{"formula": "Ti4Nb4W4CoCu3", "sg": "P-43m", "xc": "MACE-MPA-0 (machine-learned potential)", "G_H [GPa]": 60.17, "Young's modulus (Voigt–Reuss–Hill average) [GPa]": 162.7, "elastic modulus C11 [GPa]": 240.6, "elastic modulus C12 [GPa]": 154.1, "elastic modulus C44 [GPa]": 75.06, "polycrystalline Poisson's ratio ν (Hill average)": 0.352}
{"formula": "Sc2FeIr2CoAl2", "sg": "P-4m2", "xc": "MACE-MPA-0 (machine-learned potential)", "G_H [GPa]": 83.74, "Young's modulus (Voigt–Reuss–Hill average) [GPa]": 213.4, "elastic modulus C11 [GPa]": 275.0, "elastic modulus C12 [GPa]": 86.32, "elastic modulus C13 [GPa]": 111.6, "elastic modulus C33 [GPa]": 249.4}
{"formula": "Pt3Cu4 intermetallic", "sg": "R3m", "xc": "EAM (force field)", "G_H [GPa]": 46.43, "Young's modulus (Voigt–Reuss–Hill average) [GPa]": 127.4, "elastic modulus C11 [GPa]": 247.7, "elastic modulus C12 [GPa]": 139.3, "elastic modulus C13 [GPa]": 113.5, "elastic modulus C33 [GPa]": 262.7}
{"formula": "Sc2In3AlN6 (scandium indium aluminum nitride)", "sg": "P3m1", "xc": "PET-MAD-S 1.6 (machine-learned potential)", "G_H [GPa]": 122.2, "Young's modulus (Voigt–Reuss–Hill average) [GPa]": 305.9, "elastic modulus C11 [GPa]": 384.7, "elastic modulus C12 [GPa]": 136.3, "elastic modulus C13 [GPa]": 96.53, "elastic modulus C33 [GPa]": 423.7}